Simulation summary

With HSE12s, we obtain for HfPdCuSn (F-43m, cubic) a volume per atom of 17.1 A^3/atom. Calculations on InPtPd2 (P4/mmm, tetragonal) with DFT-PBEsol yield a resistivity ρ at 300 K of 13.5 uOhm cm. Calculations on HfSn2S4Se2 (Cm, monoclinic) (ε_biax = -1.2% in the (001) plane) with r2SCAN+rVV10 yield a theoretical Eg of 0.68 eV. Calculations on Ca2NiPtGa (Imm2) (at 6 GPa) with MS-PBEl yield a near-Fermi-level density of states (DOS, window half-width ≈ 0.2 eV) of 0.474 states/eV per atom. With DFT-r2SCAN, we obtain for ordered Mg0.6Zn0.4S (I-4m2, tetragonal) a ΔHf of -1.38 eV atom⁻¹. With PET-OMAD-S (machine-learned potential), we obtain for NbNi3 (Pmmn) (+1% uniaxial strain along [010]) a wavenumber of the lowest-lying optical phonon at the Brillouin zone centre (negative if imaginary) of 143.5 cm⁻¹. With PET-OMat-S (machine-learned potential), we obtain for Ga3Al2AsSb4 (Imm2) (-0.75% uniaxial strain along [010]) (remark: without LO-TO splitting) an ω_max(Γ) of 335 cm⁻¹. With r2SCAN+rVV10, we obtain for scheelite-type lead tungstate (I4_1/a, tetragonal) (I41/a before relaxation) (remark: doubtful: it includes the strain energy of another functional's geometry) a ΔHf of -2.11 eV atom⁻¹. As measured, it has a formation enthalpy of -1121 kJ/mol, or -1.9369 eV/atom (298 K).